Calculated properties

crystal	symmetry	method	mean distance d_avg of the 14 nearest atoms from the In site [angstrom]
intermetallic Fe10InSn	#12	r2SCAN meta-GGA	2.770